Formula, System, Functional, Remark, Gallium-71 quadrupolar coupling C_Q [MHz]
amorphous InGaZnO₄ quenched at 3 K/ps, "Ga atom (bonded to 5 O; 2.37 Å from the defect) at an O vacancy holding two H (charge +2; as one H on metal and a hydroxyl; the missing O was bonded to 3 In and 1 Zn; nearest metals In at 2.1 Å, In at 2.1 Å, In at 2.6 Å, Zn at 2.7 Å and Ga at 3.2 Å)", LAK on r2SCAN geometries, such values missed their lab check; a learned potential made the glass, -9.6